Simulation summary

- AuPd₂Se₃ (P-3m1), Sb at the Au position, substitution level 1/6: DFT (r2SCAN) substitutional energy -0.85 eV
- Pt₂Ge (P31m), Ru at the Pt position (11-fold site), substitution level 1/18: MACE-MPA-0 (machine-learned potential) substitutional energy 0.66 eV
- Al₄Ni₅Sc (P4/mmm), Cu at the Ni position (14-fold site), substitution level 1/20: DFT (r2SCAN) substitutional energy 0.81 eV
- SnTi₄SiN₂ (P-6m2), Cl at the N position, substitution level 1/8: DFT (PBEsol) substitutional energy 4.01 eV
- α-PbO₂, Co at the Pb position, substitution level 1/8: DFT (PBEsol) (remark: doubtful) substitutional energy 1.01 eV
- Cu₂GeS₃ (Fdd2), Se at the S position (site 1 of 3), substitution level 1/12: hybrid DFT (HSE06) (remark: doubtful: it includes the strain energy of another functional's geometry) substitutional energy 0.25 eV
- Cu₂CaSi (P6₃/mmc), Pt at the Cu position, substitution level 1/16: r2SCAN-L (remark: doubtful: it includes the strain energy of another functional's geometry) substitutional energy -1.09 eV
- ferroelectric orthorhombic ZrO₂, Re at the Zr position, substitution level 1/8: r2SCAN+rVV10 (remark: doubtful: it includes the strain energy of another functional's geometry) substitutional energy 7.87 eV